Calculations on Ag2Mg5Cd3I18 (space group P1) with r2SCAN+rVV10 yield a modulus of rigidity (G) of 9 GPa and a Young's modulus (Y) of 23 GPa.
With r2SCAN meta-GGA, we obtain for TiNbMn2Ni4Sb4 (space group I-4) an enthalpy of formation of -0.43 eV atom⁻¹.
Calculations on TbReCo (space group Cmcm) with r2SCAN, quasi-harmonic to first order yield a r²SCAN orientation-averaged coefficient of linear thermal expansion at 300 K of 7.9 10⁻⁶/K, a mean linear CTE (300–1000 K, r2SCAN) of 8.1 10⁻⁶/K, an average Grüneisen parameter at 300 K (r2SCAN) of 1.34 and a constant-volume thermal pressure coefficient at 300 K from the r2SCAN functional of 3.17 MPa/K.
With r2SCAN+U, we obtain for pyrochlore Lu2V2O7 an enthalpy of formation of -3.18 eV atom⁻¹.
Calculations on Sc2AlSi2 (space group P4/mbm) with GGA-PBEsol yield a density ρ of 3.38 g/cm^3, an energy relative to competing phases of -26 meV atom⁻¹ and a DOS(E_F) of 0.34 per eV per atom.
With r2SCAN meta-GGA, we obtain for Y5In2O2 (space group Imma) a volume of 23.7 Å³ per atom.
Calculations on Ca2Pt6B (space group Fm-3m) with phonons alone in r2SCAN, at 300 K yield a r2SCAN electron mean free path at 300 K of 13.8 nm.
With r2SCAN+rVV10, we obtain for the (10-1) face of CsKIn2Sb8 (space group P2) a surface energy σ of 0.41 J/m2.